We ran HSE06 hybrid DFT on KSrP (space group F-43m) (remark: doubtful) and found that its m_h* (harmonic average over directions) is 1.356 m_0.